Simulation summary

Task: estimate the r2SCAN result for the Sr-Ba-Cd compound Sr<sub>2</sub>BaCd (P4mm).
Answer: density of states within about 0.2 eV of the Fermi energy 1.010 states/eV per atom and mean Fermi velocity ⟨v<sub>F</sub>⟩ 3.074 10⁵ m/s

Q: What does r2SCAN give for the Zn-Li compound ZnLi<sub>3</sub> (Pm-3m)?
A: The density of states within about 0.2 eV of the Fermi energy is 0.379 states/eV per atom and the mean Fermi velocity ⟨v<sub>F</sub>⟩ is 8.328 10⁵ m/s.

Task: estimate the r2SCAN+SOC result for the Hf-W compound Hf<sub>2</sub>W<sub>3</sub> (R-3m) (constrained to the Ti<sub>2</sub>W<sub>3</sub> lattice).
Answer: density of states within about 0.2 eV of the Fermi energy 0.787 states/eV per atom

Q: What does LDA give for the Zn-Ga-Al compound ZnGa<sub>3</sub>Al<sub>4</sub> (Imm2)?
A: The density of states within about 0.2 eV of the Fermi energy is 0.356 states/eV per atom.

Q: What does mBEEF give for the Co-Pd-Ni compound CoPdNi<sub>4</sub> (F-43m)?
A: The density of states within about 0.2 eV of the Fermi energy is 1.261 states/eV per atom, the spin polarization near the Fermi level is -77.87 % and the largest single-site spin moment (m<sub>max</sub>) is 2.233 μB.

Task: estimate the PBEsol result for the La-Ni-Bi compound LaNiBi (P6<sub>3</sub>/mmc).
Answer: density of states within about 0.2 eV of the Fermi energy 0.533 states/eV per atom, Voigt–Reuss–Hill shear modulus 24.20 GPa, E<sub>VRH</sub> 65.98 GPa, second-order elastic constant C<sub>11</sub> 125.8 GPa, second-order elastic constant C<sub>12</sub> 100.0 GPa and second-order elastic constant C<sub>13</sub> 55.45 GPa

Q: What does MS-B86bl give for the Ba-Sr-Zn compound BaSrZn (F-43m)?
A: The density of states within about 0.2 eV of the Fermi energy is 1.525 states/eV per atom and the mean Fermi velocity ⟨v<sub>F</sub>⟩ is 2.725 10⁵ m/s.

Q: What does r2SCAN give for D022 VPt<sub>3</sub> (+2% (100) biaxial strain)?
A: The density of states within about 0.2 eV of the Fermi energy is 0.760 states/eV per atom, the mean Fermi velocity ⟨v<sub>F</sub>⟩ is 4.015 10⁵ m/s, the spin polarization near the Fermi level is 42.28 %, the largest single-site spin moment (m<sub>max</sub>) is 1.349 μB, the energy relative to the unstrained structure is 11.80 meV/atom and the mean biaxial stress (tension positive) is 6.103 GPa.
When unstrained VPt3 (phase not stated) is measured, the ordered moment is 1 μB (for V, 1.7 K, atomically ordered).

Task: estimate the LDA result for Hf<sub>2</sub>MoN (hafnium molybdenum nitride) (Immm).
Answer: density of states within about 0.2 eV of the Fermi energy 0.660 states/eV per atom and mean Fermi velocity ⟨v<sub>F</sub>⟩ 3.070 10⁵ m/s

Q: What does MS1 give for the V-Cu-Al compound VCuAl (I4mm) (constrained to the TaCuAl lattice)?
A: The density of states within about 0.2 eV of the Fermi energy is 0.592 states/eV per atom and the mean Fermi velocity ⟨v<sub>F</sub>⟩ is 3.206 10⁵ m/s.

Q: What does LDA give for Sr<sub>2</sub>Fe<sub>2</sub>OSe<sub>2</sub>F<sub>2</sub> (I4/mmm) (pressurized to 12 GPa)?
A: The density of states within about 0.2 eV of the Fermi energy is 0.646 states/eV per atom, the spin polarization near the Fermi level is -21.24 % and the largest single-site spin moment (m<sub>max</sub>) is 2.653 μB.

Q: What does HSE06 give for ruthenium monoaluminide (Amm2)?
A: The density of states within about 0.2 eV of the Fermi energy is 0.512 states/eV per atom.